DFT results

CHGNet 0.3.0 (machine-learned potential) run on AgTaO3 (space group Pm-3m), -1% biaxial strain in the (001) plane (remark: without LO-TO splitting) finished: highest zone-center phonon = 532 cm-1
PBEsol run on lead metaantimonate (space group R3) finished: lowest optical phonon at the zone centre (negative if imaginary) = 70.13 cm⁻¹